Simulation summary

r2SCAN on HSE06 geometries predicts that B on Ga's site next to O on As's site in zinc-blende GaAs (F-43m) (charge 0, spin 1/2, about C3v symmetry, nucleus: As with 1 B at 2.06 Å and 3 Ga at 2.47 to 2.49 Å, 2.06 Å from the atom with the most spin, mean of 3 alike) (remark: this charge is never the stable one) has a quadrupole coupling constant e²qQ/h of ⁷⁵As of 8.69 MHz and a Voronoi spin population of the atom of -0.007 electrons.